Calculated properties

orthorhombic CoTe2 (space group Pnnm), (001) surface, 5.9 Å film by DFT (PBE) → nearest-neighbor distance averaged over all atoms 2.456 Å, film thickness t from the outermost nuclear positions 3.892 Å, shortest interatomic distance d$_{min}$ 2.400 Å